Computed values

clean Ru(0001), surface Ru atom (bonded to 9 Ru, and to S of the adsorbate; level with the adsorbate-free surface's top heavy atom; one of 2 alike) beside intact adsorbed HexSH, coverage 0.99 per nm² by r²SCAN+rVV10 (remark: at best metastable, as a reacted form is lower) => minimum Ru–Ru bond length 2.62 Å, longest Ru-Ru bond distance 2.75 Å, bond length between surface Ru and adsorbate S 2.30 Å